crystal, symmetry, method, remark, mixing energy relative to NaAg2BiBr6 and NaAg2BiCl6 in the R3 structure [meV per atom]
Ag2BiBr4Cl2Na, P1, r2SCAN+rVV10, doubtful: it includes the strain energy of another functional's geometry, 1.696